Calculated properties

1. amorphous SiO2 slab bearing 4.1 OH per square nanometer of surface, band of the Si-O stretch of OH bonded to Si (mixed with the motion of the slab's own bonds; one mode per cell) at the reacting site before the step O-H* + O-Hf(OMe)3* → (O)2Hf(OMe)2* + MeOH (earlier: Hf(OMe)4 monomer binds at O-H and loses OMe as MeOH), slab model with a cell area of 1.5 nm²: rev-vdW-DF2 (remark: not checked against measurements; one small patch, and a learned potential made the glass) IR intensity per cell with the field normal to the surface 20 km/mol